First-principles data

(2×2)-O/Ru(0001) (0.25 ML, hcp hollow), Cl atom (bonded to In) of intact adsorbed InCl3, areal coverage of 0.99 per square nanometer; r2SCAN on r2SCAN+rVV10 geometries (remark: partly dissociated, with a bond stretched by over 18%; at best metastable, as a reacted form is lower); initial-state Bader charge of Cl (no core hole): -0.53 e; q_Bader(Cl) with the core hole (hole charge included): 0.07 e; gain in QTAIM electron population of the adsorbate due to the core hole (exaggerates the charge transfer): 0.71
hydroxylated monoclinic HfO2(-111), with 2.3 terminal OH and 2.3 bridging OH per nm², Cl atom (in Cl3Hf; bonded to Hf, and to Hf of the surface; Cl-Hf 2.50 Å, Cl-surface Hf 2.69 Å) of the adsorbed product of the step O-H* + HfCl4 → O-HfCl3* + HCl, coverage 0.76 per nm²; r2SCAN on r2SCAN+rVV10 geometries (remark: the product may have lower forms); initial-state Bader charge of Cl (no core hole): -0.67 e; q_Bader(Cl) with the core hole (hole charge included): 0.04 e; gain in QTAIM electron population of the adsorbate due to the core hole (exaggerates the charge transfer): 0.24
Ir(111), with a quarter layer of O in fcc hollows (2×2), Cl atom (in Cl2P; bonded to P) of reacted PCl3 (split into Cl2P (on Ir and O) and Cl (on Ir)), coverage 0.98 per nm²; r2SCAN on r2SCAN+rVV10 geometries (remark: other products may be lower); initial-state Bader charge of Cl (no core hole): -0.54 e; q_Bader(Cl) with the core hole (hole charge included): 0.04 e; gain in QTAIM electron population of the adsorbate due to the core hole (exaggerates the charge transfer): 0.74
α-cristobalite SiO2(101) with 2.4 OSiMe3 and 2.4 OH per nm², Cl atom (bonded to C of the surface; accepting an H bond from O) of reacted ClF3 (split into CH3Cl (with CH3 from the slab, with no bond to the surface), CH3F (with CH3 from the slab, with no bond to the surface) and 2 × F (on Si)), coverage 0.61 per nm²; r2SCAN on r2SCAN+rVV10 geometries (remark: one of several forms of this termination; other products may be lower); initial-state Bader charge of Cl (no core hole): -0.30 e; q_Bader(Cl) with the core hole (hole charge included): 0.26 e; gain in QTAIM electron population of the adsorbate due to the core hole (exaggerates the charge transfer): 0.44